Calculated properties

compound & space group & system & functional & remark & result \\
\hline
wurtzite gallium nitride & P6$_3$mc, hexagonal & Be$_{\mathrm{Ga}}$-P$_{\mathrm{N}}$ complex, charge 0, spin 1/2, about Cs symmetry, nucleus: Ga with 3 N at 1.92 to 1.94 Å and 1 P at 2.24 Å, 2.24 Å from the atom with the most spin, mean of 2 alike & DD-PBE0 on HSE06 geometries & the sign means little, as η is near 1 & ⁶⁹Ga quadrupolar coupling constant C$_Q$ -7.08 MHz \\
β-gallium oxide & - & F$_{\mathrm{O}}$-Mg$_{\mathrm{Ga}}$ complex, charge +1, spin 1/2, on the O site with 3 Ga at a mean 1.91 Å and the Ga site with 6 O at a mean 2.00 Å, about C1 symmetry, nucleus: Ga with 6 O at 1.93 to 2.11 Å, 2.11 Å from the atom with the most spin & DD-PBE0 on HSE06 geometries & - & ⁶⁹Ga quadrupolar coupling constant C$_Q$ 20.6 MHz; local spin population from Voronoi analysis -0.006 electrons \\